monoclinic ZrO<sub>2</sub> (P21/c) alloyed with Ti at 6.25% of the metal sites, clamped to the polar phase's (111) plane at 0% biaxial strain, in its own lowest orientation, one quasi-random Zr30Ti2O64 cell by PBEsol (remark: not checked against measurements; the monoclinic phase is strongly distorted) => ΔE relative to the polar Pca2_1 film 21.3 meV per formula unit
MoOCl4 adsorbed on bare C54-TiSi2(001), coverage 0.64 per nm², reacted: split into MoCl2 (on Si and Ti), O (on Si and Ti) and 2 × Cl (on Ti), 1 Mo-O and 2 Mo-Cl bonds opened by optB88-vdW (remark: not checked against measurements; the thin slab distorts; the surface is metastable, as it has a lower form; other products may be lower) => energy of reactive adsorption from the gas phase, negative for exothermic adsorption -7.33 eV
3C-SiC, vacancy–hydrogen defect pair (Va<sub>Si</sub>–H<sub>i</sub>), 3C polytype, charge 0, spin 3/2, about C3v symmetry, nucleus: H with 1 C at 1.10 Å, part of the defect, 2.54 Å from the atom with the most spin by HSE06 (remark: a state with opposed spins is lower; not HSE06's ground state) => ¹H principal hyperfine coupling constant (smallest in magnitude) 1.29 MHz, ¹H hyperfine parameter A<sub>2</sub> (principal values ordered by magnitude) 1.29 MHz, largest-magnitude principal value of the ¹H hyperfine tensor 9.54 MHz
gas-phase dissociative electron attachment e⁻ + BF3(NHMe2) → BF3⁻ + HNMe2 by r2SCAN-D4//ωB97X-D3(BJ) (remark: not checked against measurements) => thermochemical onset at 0 K 1.60 eV
an O vacancy near the interface of amorphous Al2O3 on amorphous InGa3Zn2O8, 1.6 Å into the amorphous InGa3Zn2O8 from interface 2, at a site bonded to 1 Ga + 2 Zn, Fermi level at the VBM of amorphous InGa3Zn2O8, against O2 molecules by r²SCAN (remark: one site in one model; includes a wider rearrangement of the stack; a lower structure may be missing; not checked against measurements) => ΔE<sub>f</sub>, charge state +2 -1.45 eV
interstitial B at the Σ5 (310)[001] symmetric tilt grain boundary in L12 Al3Sc, most stable interstitial site, one solute atom per 1.06 nm² by r²SCAN (remark: not checked against measurements) => segregation energy relative to an interstitial site in bulk Al<sub>3</sub>Sc (negative = favourable) -1.05 eV
NH<sub>2</sub>/NH-terminated amorphous Si<sub>3</sub>N<sub>4</sub> (4.3 NH<sub>2</sub>/nm², 4.3 NH/nm²), reaction [CHO2]* + MoCl5 → Cl* + [CHO2]MoCl4 at a full inhibitor layer of HCOOH (bound by HCOOH + NH2* → CHO2* + NH3; 4.3 per nm²), less one molecule per cell,, 1.16 nm² cell, gas at 10 Pa by transition-state theory on HSE06-D3(BJ)//r2SCAN+rVV10 (remark: not checked against measurements; an unconfirmed saddle; its edge-sharing tetrahedra may be unusually reactive; one patch of a glass that a learned potential made; the slab has a lower form; with estimated vibrations) => log10[k(400 °C)/s⁻¹] for the adsorbed precursor state reacting -0.8
alpha-quartz SiO<sub>2</sub> in P3<sub>2</sub>21, sodium interstitial (Na<sub>i</sub>), net spin 1 μB at charge 0 and 0 μB at charge -1, in a metastable form at charge -1 by r²SCAN (remark: one charge is never the lowest (negative U)) => mass-weighted atomic displacement between the relaxed 0 and -1 charge states 7.10 amu^½ Å, peak atomic displacement for the 0/-1 charge-state pair 1.06 Å
isolated system of one neutral cobalt atom and one neutral osmium atom, lowest electronic state found, relative to the separate atoms by scalar-relativistic MP2 (remark: not checked against measurements; lacks spin-orbit coupling, which matters here; far from CCSD(T), as second order isn't enough) => interaction potential at an internuclear distance of 1.3 Å 23.72 eV, interaction potential at an internuclear distance of 1.4 Å 11.39 eV, interaction potential at an internuclear distance of 1.5 Å 4.285 eV
diamond cubic Si in Fd-3m, C on Si's site next to Sb on Si's site, charge 0, spin 1/2, about C3v symmetry, nucleus: Si with 4 Si at 2.35 to 2.37 Å, 5.63 Å from the atom with the most spin, mean of 3 alike by DD-PBE0 on HSE06 geometries (remark: the isotropic part lacks core polarization) => ²⁹Si isotropic hf coupling (A<sub>xx</sub> + A<sub>yy</sub> + A<sub>zz</sub>)/3 -22.5 MHz, ²⁹Si dipolar hyperfine coupling T (A∥ = a<sub>iso</sub> + 2T) -0.80 MHz
bare monoclinic HfO2(001), surface Hf atom (bonded to 4 O, and to O of the adsorbate; 0.8 Å below the adsorbate-free surface's top heavy atom) beside intact adsorbed acetylacetone (enol), coverage 0.95 per nm² by HSE06 ΔSCF on r2SCAN+rVV10 geometries (remark: its lab check passed, but had no case like this; the surface is metastable, as it has a lower form; its calibration, in a metal, may not carry over; at best metastable, as a reacted form is lower; a bond of the surface opens; less sure for a transition metal in a compound) => Hf 4f7/2 core ionization energy (relative to the vacuum level of the surface with no adsorbate, calibrated using one experimental peak) 21.87 eV
the reaction tmm* → CH2C(CH)CH2* + H* on Mo/N-terminated β-Mo2N(001), tmm: trimethylenemethane by optB88-vdW//rev-vdW-DF2 (remark: not checked against measurements; the program warned about an electronic state) => surface reaction energy ΔE, each adsorbate in its own cell 0.08 eV
wurtzite-structure GaN with 4.17% of its cation sites occupied by Nd, stress-free, one quasi-random Ga46Nd2N48 cell, single domain by r²SCAN (remark: not checked against measurements) => 33 component of the piezoelectric stress tensor e 0.78 C/m², 31 component of the piezoelectric stress tensor e -0.42 C/m², 15 component of the piezoelectric stress tensor e -0.31 C/m², e<sub>31</sub>,eff of a substrate-clamped thin film -0.63 C/m²
clean W(110), reaction HfCl4 → HfCl3* + Cl* at a full inhibitor layer of N,N-dimethylaniline (bound by PhNMe2 → C8H10N* + ½ H2; 2.0 per nm²), less one molecule per cell,, 1.48 nm² cell, gas at 10 Pa by transition-state theory on optB88-vdW//r2SCAN+rVV10 (remark: not checked against measurements; from a constrained structure, not a true saddle; the product can fall back, so it assumes a further step that takes 1 s; with estimated vibrations) => common logarithm of the net per-site reaction rate in s⁻¹ at 150 °C, competition from other reactions ignored -3.9, common logarithm of the net per-site reaction rate in s⁻¹ at 250 °C, competition from other reactions ignored -3.0, common logarithm of the net per-site reaction rate in s⁻¹ at 350 °C, competition from other reactions ignored -2.5
β-Ga<sub>2</sub>O<sub>3</sub>, vacancy–vacancy defect pair (VO–VO), on the O site with 3 Ga neighbours at a mean 1.91 Å and the O site with 3 Ga neighbours at a mean 1.87 Å, net spin 1 μB at charge +3 and 0 μB at charge +2, in a metastable form at charge +3 by HSE06 + one-dimensional multiphonon theory (remark: one charge is never the lowest (negative U); the pair isn't bound at some charges; from an extrapolated curve; other routes probably dominate; such values missed their lab check badly, and real capture can be far faster) => direct non-radiative multiphonon capture cross-section for electrons at 300 K, defect initially in charge state +3 2.7e-19 cm², direct non-radiative multiphonon capture cross-section for electrons at 150 K, defect initially in charge state +3 9.6e-21 cm², direct non-radiative multiphonon capture cross-section for electrons at 450 K, defect initially in charge state +3 4.3e-18 cm², electron trapping coefficient at 300 K via direct multiphonon emission, trap charge state +3 prior to capture 6e-12 cm³/s, E<sub>σ</sub> for electron capture near 300 K, initial charge state q = +3 0.16 eV
gaseous BH(NEt2), name: (diethylamido)hydridoboron by B2GP-PLYP-D3(BJ)//ωB97X-D3(BJ) (remark: not checked against measurements; the ion is at best metastable) => electron affinity (adiabatic) -0.19 eV, anion vertical detachment energy 0.08 eV
CH<sub>3</sub>C(CH)O + O → CH<sub>3</sub>C(C)O + OH reaction with all species adsorbed on Cu(111) by r2SCAN+rVV10//rev-vdW-DF2 (remark: the same calculation in rev-vdW-DF2 missed its lab check) => barrier height from the separately adsorbed reactants 1.34 eV
gas-phase reaction Pt(MeCp)Me3 + HF → Pt(MeCp)Me2F + CH4 by ωB97M-V//PBE0-D3(BJ) (remark: not checked against measurements; the barrier from the reactants' complex may be much higher) => single-step enthalpy barrier at 298 K from separated reactants 151.4 kJ/mol, single-step activation free energy from separated reactants at 298 K and 1 bar 194 kJ/mol, single-step activation free energy from separated reactants at 500 K and 1 bar 223 kJ/mol, single-step activation free energy from separated reactants at 700 K and 1 bar 253 kJ/mol
(100) surface of rutile (P42/mnm) TiO2, with water at a chemical potential of -1.5 eV from a free molecule's energy at 0 K, lowest termination found by r2SCAN+rVV10 (remark: not checked against measurements) => surface energy 1.17 J/m², water coverage 0 H2O per nm²
the gas-phase dissociative electron attachment e⁻ + SbO(OH)2 → SbO(OH)⁻ + OH by CCSD(T)//ωB97X-D3(BJ) (remark: not checked against measurements) => thermochemical onset at 0 K 0.50 eV
gaseous RuO(OH), name: hydroxooxoruthenium by ωB97M-V//ωB97X-D3(BJ) (remark: a ground state's spin is unsure) => spin multiplicity of the ground state 2
isolated V atom on a suspended pristine 1T-PtSe<sub>2</sub> monolayer by r2SCAN+rVV10 (remark: not checked against measurements) => E<sub>b</sub> for penetration through the sheet, from the most stable site 1.64 eV
clean Si0.25Ge0.75(001)-2×1, band of the antisymmetric Si-Cl stretch of Cl bonded to Si (one mode per cell) at the reacting site after the step SiH2Cl2(g) → SiHCl2* + H* (at the two atoms of one dimer (bare Si and bare Si)), 2.5 nm² cell by PBEsol (remark: not checked against measurements; the product may have lower forms; rough, from few k-points) => total in-plane IR intensity per cell (both components added) 110 km/mol
the product complex of the gas-phase ligand exchange Al(C2H5)3 + BH3 → AlH(C2H5)2 + BH2CH2CH3, singlet by PBE0-D3(BJ)//ωB97X-D3(BJ) (remark: not checked against measurements) => relative enthalpy ΔH at 298 K (isolated reactants taken as zero) -183.7 kJ/mol